When a C atom (bonded to 2 H, C and Ru) of intact adsorbed RuCpEt(CO)2 on adsorbate-free Ru(0001) (at a coverage of 0.99/nm²) is calculated with PBEsol ΔSCF on r²SCAN+rVV10 geometries (remark: its lab check passed, but had no case like this; at best metastable, as a reacted form is lower), the C 1s BE (vs. EF, one-point calibration to experiment) is 283.60 eV.
When gaseous Ga(allyl)Me⁺ (singlet, cation of: (allyl)(methyl)gallium) is calculated with ωB97X-D3(BJ), the zero-point vibrational energy (ZPVE) is 2.890 eV.